At the transition-state theory on r²SCAN-D4//PBE0-D3(BJ) level, the gas-phase reaction AlMeCl2 + HF → AlMeFCl + HCl (remark: not checked against measurements; the saddle lies below the separated products; the reactants first form a complex; the barrier from the reactants' complex may be much higher; at the collision or kT/h limit) shows a log10 k_eff (s⁻¹) per molecule at 100 Pa co-reactant pressure and 200 °C of 7.0, a log10 k_eff (s⁻¹) per molecule at 100 Pa co-reactant pressure and 300 °C of 6.9 and a log10 k_eff (s⁻¹) per molecule at 100 Pa co-reactant pressure and 400 °C of 6.9. At the PBEsol on r²SCAN+rVV10 geometries level, a shorted metal-ferroelectric-metal structure of Pca2_1 Hf0.5Zr0.5O2(001) with Ti-terminated TiN(111) as top and bottom electrodes (8 cation planes thick, ordered alloy, at -1% biaxial strain, rock-salt TiN strained to fit the film, abrupt single-domain model, polarization counted from cubic fluorite) (remark: the same calculation in HSE06 missed its lab check) shows an n-type SBH (polarization away from the interface) of 0.86 eV, a φ_Bn at the interface where P points from the film into the electrode of 0.78 eV, an E_F − E_V at the interface that the polarisation points away from of 3.21 eV and a hole injection barrier at the electrode to which the polarization points of 3.29 eV. At the ωB97M-V//ωB97X-D3(BJ) level, the gas-phase dissociation PtMe(cod)⁺ → Pt(cod) + CH3⁺ (cod: 1,5-cyclooctadiene) (remark: not checked against measurements) shows an energy change on dissociation at 0 K of 6.56 eV. According to r²SCAN, a Zn atom (bonded to 4 O; 3.00 Å from the defect) at an O vacancy holding two H (charge +2; as one H on metal and a hydroxyl; the missing O was bonded to 4 In; nearest metals In at 1.9 Å, In at 2.2 Å, In at 2.3 Å, In at 2.3 Å and Zn at 3.5 Å) in indium zinc oxide (amorphous, 1 In per 1 Zn) (remark: such values missed their lab check; a learned potential made the glass) has a nuclear quadrupole coupling constant C_Q of ⁶⁷Zn of 33.7 MHz and an EFG asymmetry parameter η of 0.66. According to r²SCAN, a Ga atom (bonded to 5 O; 3.68 Å from the defect) at interstitial H (charge -1; as a hydroxyl; nearest metals In at 2.6 Å, In at 2.7 Å, Ga at 2.9 Å, Ga at 3.0 Å and Ga at 3.2 Å) in amorphous In-Ga oxide (In:Ga = 1:2) (remark: such values missed their lab check; a learned potential made the glass; metals trap two of the electrons, and in HSE06 such forms are almost never as stable as charge +1; includes a lasting rearrangement of the glass) has a ⁷¹Ga QCC (C_Q) of 15.0 MHz and an EFG asymmetry parameter η of 0.49. According to scalar-relativistic r²SCAN, an isolated system of one neutral carbon atom and one neutral lanthanum atom (lowest electronic state found, classical scattering by the repulsive part of the potential, by centre-of-mass energy) (remark: not checked against measurements) has a diffusion cross-section Q⁽¹⁾ at E = 100 eV of 2.90 Å², a diffusion cross-section Q⁽¹⁾ at E = 300 eV of 1.69 Å², a diffusion cross-section Q⁽¹⁾ at E = 1000 eV of 0.799 Å² and a diffusion cross-section Q⁽¹⁾ at E = 3000 eV of 0.352 Å². At the r²SCAN+rVV10 level, one He atom in amorphous Si3N4 (at one cell's lowest site, centred 2.38 Å from the nearest atom of the undisturbed glass, closest contact He to N 2.43 Å, at rest) (remark: a learned potential made the glass) shows an atoms-in-molecules (AIM) charge on helium of -0.04 e, a maximum atomic displacement of the glass of 0.05 Å and a ΔE_strain of the amorphous host of 0.01 eV. According to HSE06-D3(BJ)//r²SCAN+rVV10, the reaction Si-H* + HfCp(NMe2)3 → Si-Hf(C5H5)(NMe2)2* + HNMe2 (ligand exchange on a hydrogen-ended surface) on H-terminated Si(100)-(2×1) with one H per dimer atom (1.18 nm² cell) (remark: not checked against measurements) has an adsorption energy prior to reaction, negative for binding of -0.81 eV, an E_rxn (separated products vs. separated reactants) of -0.47 eV, an energy of reaction from isolated reactants to isolated products, at the best site identified of -0.53 eV, a reaction energy ΔE, separated reactants → adsorbed products (before desorption) of -0.83 eV and an energy of desorption of the gaseous product of 0.36 eV. At the transition-state theory on r²SCAN+rVV10 level, HfCl4 adsorbed on a full inhibitor layer of butylphosphonic acid (bound by BuPO3H2 + OH* → PC4H10O3* + H2O; 5.6 per nm²), less one molecule per cell, on Cu2O(100) with 5.6×10¹⁴ cm⁻² bridging OH (copper native oxide model) (1.43 nm² cell) (remark: not checked against measurements; the adsorbed precursor has a lower state, perhaps behind a barrier; the reference layer relaxed to a lower form; with estimated vibrations) shows an Arrhenius activation energy for molecular desorption (250 °C) of 0.39 eV, a log10(A_des / s⁻¹) for molecular desorption at 250 °C of 16.5, a 150 °C rate constant for desorption as the intact molecule, as log10(k/s⁻¹) of 11.8 and a 250 °C rate constant for desorption as the intact molecule, as log10(k/s⁻¹) of 12.8. At the HSE06-D3(BJ)//r²SCAN+rVV10 level, the reaction Mn(hfac)2* → Mn vacancy + Mn(hfac)2(g) at a top Mn atom (originally bonded to 5 Cl) on MnCl2(10-14) facet (1.58 nm² cell) (remark: not checked against measurements) shows a ΔE_des of the etch product of 2.01 eV. At the HSE06-D3(BJ)//r²SCAN+rVV10 level, the etch step (*O)3Si(OH) + HCOOH(g) → (*O)2Si(OCHO)(OH) + *OH (HCOOH breaking the Si-O back bond) on SiO2 (amorphous, OH surface density 4.1/nm²) (at the Si that starts bonded to O at 1.59, O at 1.62, O at 1.64 and O at 1.65 Å, whose 1.62 Å bond breaks, 1.45 nm² cell) (remark: not checked against measurements; one patch of a glass that a learned potential made; one site of one small amorphous model; the surface is metastable, as it has a lower form) shows a pre-reaction adsorption energy (negative = favorable) of -0.91 eV, a reaction energy ΔE_r (product relative to isolated reactants) of 0.48 eV and an E(product) − E(separated reactants) at the best site found of -0.98 eV. At the HSE06 on r²SCAN+rVV10 geometries level, a free-standing (100) slab of polar orthorhombic (Pca21) ZrO2 with 2 cation layers (polar axis c, in-plane lattice relaxed, with areas as cut, bare) (remark: not checked against measurements; the film left that phase as it relaxed, and what it became depends on the search; the k-mesh can miss a band edge) shows a mean IE of the two faces of 9.37 eV, an average electron affinity (EA) of the top and bottom surfaces of 3.15 eV and a calculated band-gap energy (counting any surface states) of 6.2 eV.